* wurtzite AlN in P63mc, complex formed by carbon on the nitrogen site and yttrium on the aluminum site (C_N–Y_Al), charge +3, atom: Al with 4 N at 1.81 to 2.28 Å and 1 C at 1.99 Å, 2.0 Å from the defect: PBEsol ΔSCF on r2SCAN geometries (remark: such values missed their lab check, which had only other elements; an unsure alignment) binding-energy shift of the Al 2p photoemission peak from its position in the defect-free material 1.57 eV